First-principles data

Q: What does rev-vdW-DF2 give for MnCl2 (C2/m) (fixed MnBr2 cell)?
A: The magnetic moment is 0.00 μB/atom.